Calculations on GaAlPSb (R3m) with PET-OMat-S (machine-learned potential) (remark: without LO-TO splitting) yield an ω_max(Γ) of 364 cm-1. Calculations on beta-tin(IV) nitride with PET-OMAD-S (machine-learned potential) (remark: without LO-TO splitting) yield an ω_max(Γ) of 755 cm-1.